Simulation summary

r2SCAN+rVV10 run on Na3LiBi4O12 [P21/m] finished: magnetization M = 0.00 μ_B/atom
HSE run on AgMg2AlTe4 [I-42m] finished: computed lowest direct bandgap = 2.68 eV
r²SCAN run on Fe7CoN2 [Fm-3m], (100) surface finished: E_surf = 1.80 J m⁻²
r²SCAN run on S4O11 [P1] finished: average volume per atom = 14.7 Å3/atom
r2SCAN+U run on NiTc2O8 [P213] finished: ΔH_f = -1.54 eV per atom
r2SCAN+rVV10 run on Mg4Pd5Sb4 [R3m] finished: average volume per atom = 19.4 Å3/atom
r²SCAN run on Ba2P7Br [P21/m], (001) surface plane finished: ionization potential = 4.61 eV
HSE run on SrCa2SnTe4 [Pmm2] finished: computed lowest direct bandgap = 1.12 eV, computed energy gap including spin-orbit interaction = 1.03 eV
HSE run on SiC [Cmc21] finished: computed lowest direct bandgap = 3.34 eV, mass density = 3.21 g/cm^3, decomposition energy ΔE_d (compound minus competing phases) = 83 meV per atom [observed: SiC (3C, F-43m): smallest direct gap = 6.0 eV (298 K); SiC (6H, 15R and 3C mixture): density = 3.22 g/cm³ (ceramic, hot-pressed, mixed polytypes)]
HSE run on NaZn3AlSe5 [P212121] finished: computed energy band gap = 2.79 eV
r²SCAN run on CuTi6N3S6 [P-31m] finished: average volume per atom = 14.3 Å3/atom
NEVPT2 run on Nowotny–Juza LiCdP, ion: Co2+, site: Li finished: ligand-field excitation energy to the ⁴T_1(F) state of cobalt(II) = 0.92 eV, ⁴T1(P) crystal-field transition energy of divalent cobalt = 2.38 eV
r²SCAN run on CsZr3CoP2Se2 [P3m1], (0001) surface finished: E_surf = 0.34 J m⁻²
r²SCAN run on PtIn [P6/mmm] finished: shear elastic modulus = 63 GPa, Young's modulus = 164 GPa
r2SCAN+rVV10 run on Cs2Ge2SiO7 [C2] finished: mass density = 3.91 g/cm^3, decomposition energy ΔE_d (compound minus competing phases) = 77 meV per atom, energy of cohesion = 5.06 eV per atom
r²SCAN run on Ba2Ge [Pnma] finished: mass density = 4.92 g/cm^3, decomposition energy ΔE_d (compound minus competing phases) = -66 meV per atom, energy of cohesion = 3.29 eV per atom